DFT results

| crystal | space group | theory | remark | result |
|---|---|---|---|---|
| Cu2ZnTiS2Se2 | Fmm2 | r2SCAN | without LO-TO splitting | highest Γ-point phonon frequency 398 cm^-1 |
| PdAuNiIn | Pmmm | LDA | doubtful: it includes the strain energy of another functional's geometry | formation energy from the elements -0.26 eV per atom |